r2SCAN run on BaSrNi2O6 in P-6m2 (remark: doubtful) finished: mh* (harmonic average over directions) = 6.356 m₀
PBEsol run on Rb2PbSnGeSe4 in Cm (remark: doubtful: two programs disagree under PBEsol) finished: mh* (harmonic average over directions) = 0.334 m₀
r2SCAN run on ScAl3Te6 in R3 finished: mh* (harmonic average over directions) = 0.327 m₀, Hill-averaged shear modulus GH = 22.28 GPa, VRH Young's modulus = 56.61 GPa, ΔE_mix vs. R-3 Sc2Te3 and R-3 Al2Te3 = 31.11 meV atom⁻¹, VRH Poisson's ratio = 0.270, isotropic aggregate VP = 3.669 km s⁻¹
LDA run on OsGe in P213 finished: mh* (harmonic average over directions) = 0.921 m₀
optB88-vdW run on WMoSSe3 in P2/m, sheet, 2 layers finished: mh* (harmonic average over directions) = 1.585 m₀
PBEsol+D3(BJ) run on ordered Ba0.5Sr0.5Te in R3m finished: mh* (harmonic average over directions) = 0.341 m₀
HSE06 run on ordered Cd0.25Zn0.75Te in Pmm2 finished: mh* (harmonic average over directions) = 0.236 m₀
r2SCAN run on K2PdZnCdCl8 in Cm (remark: doubtful) finished: mh* (harmonic average over directions) = 4.002 m₀
r2SCAN run on Ba4GeBr4 in C2/m (remark: doubtful) finished: mh* (harmonic average over directions) = 0.948 m₀
AM05 run on Ca2PbSnO6 in P21/c finished: mh* (harmonic average over directions) = 4.195 m₀
r2SCAN run on KIn2ClBr2 in I4/mmm finished: mh* (harmonic average over directions) = 0.383 m₀
r2SCAN-L run on KNaPdS2 in Cmc21 (remark: doubtful) finished: mh* (harmonic average over directions) = 2.699 m₀
r2SCAN+D3(BJ) run on AlGa5Te6 in Cm finished: mh* (harmonic average over directions) = 0.247 m₀, Hill-averaged shear modulus GH = 16.75 GPa, VRH Young's modulus = 41.14 GPa, ΔE_mix vs. R-3m GaTe and R-3m AlTe = -4.644 meV atom⁻¹, VRH Poisson's ratio = 0.229
r2SCAN+D3(BJ) run on GeTeSe in P21/c finished: mh* (harmonic average over directions) = 0.408 m₀
HSE06 run on Na3Ca3Sb2Bi in P-62m finished: mh* (harmonic average over directions) = 0.283 m₀
rev-vdW-DF2 run on BaSb2O4 in C2/m finished: mh* (harmonic average over directions) = 2.152 m₀
r2SCAN+rVV10 run on ordered GeSe0.5Te0.5 in Pmc21 finished: mh* (harmonic average over directions) = 0.464 m₀
HSE06 run on K2PbMoWO8 in R3m finished: mh* (harmonic average over directions) = 1.069 m₀, ΔE_mix vs. R-3m K2PbMo2O8 and R-3m K2PbW2O8 = -0.010 meV atom⁻¹
LDA run on Sn5PbO8 in P-1 finished: mh* (harmonic average over directions) = 1.022 m₀
vdW-DF-C09 run on Ba2PI in R-3m (remark: doubtful) finished: mh* (harmonic average over directions) = 1.595 m₀
r2SCAN run on thortveitite-type Mg2P2O7 finished: mh* (harmonic average over directions) = 2.206 m₀, Hill-averaged shear modulus GH = 73.21 GPa, VRH Young's modulus = 185.6 GPa, VRH Poisson's ratio = 0.268, isotropic aggregate VP = 8.524 km s⁻¹, shear sound speed (polycrystalline) = 4.800 km s⁻¹
vdW-DF3-opt1 run on Cs4BeAs2 in R-3m finished: mh* (harmonic average over directions) = 1.060 m₀
TM run on BaMgBiF in P4/nmm finished: mh* (harmonic average over directions) = 0.348 m₀
TM run on AlInGa6Te4Se4 in P1 finished: mh* (harmonic average over directions) = 0.337 m₀
PBEsol run on Zr2TiSiO8 in Pm finished: mh* (harmonic average over directions) = 1.516 m₀, maximum phonon frequency at Γ (simulation cell) = 849.6 cm^-1
r2SCAN+D3(BJ) run on AgGaP2Se4S2 in C2 (remark: doubtful) finished: mh* (harmonic average over directions) = 1.012 m₀
LDA run on CsKTi2O12I2 in C2 (remark: doubtful) finished: mh* (harmonic average over directions) = 3.863 m₀
OFR2 run on Be2GeSiP4 in I-4 finished: mh* (harmonic average over directions) = 0.288 m₀
HSE06 run on CsRbCa2H6 in Fm-3m finished: mh* (harmonic average over directions) = 1.138 m₀, Hill-averaged shear modulus GH = 20.10 GPa, VRH Young's modulus = 47.66 GPa, ΔE_mix vs. Pm-3m RbCaH3 and Pm-3m CsCaH3 = 0.999 meV atom⁻¹, VRH Poisson's ratio = 0.186, isotropic aggregate VP = 4.436 km s⁻¹
r2SCAN run on VMoF6 in R-3 (remark: doubtful) finished: mh* (harmonic average over directions) = 5.916 m₀
r2SCAN run on HfTi11N16 in Pm finished: mh* (harmonic average over directions) = 0.532 m₀
r2SCAN+rVV10 run on RuOs2P12 in P-1 (remark: doubtful) finished: mh* (harmonic average over directions) = 0.561 m₀